Computed values

PET-OMat-S (machine-learned potential) gives CoPSe (P21/c) ((100) biaxial strain, ε = -1.2%) a volume of 14.8 Å³/atom. HSEsol predicts that Ti2PtSiGe (I4/m) has a volume of 14.7 Å³/atom.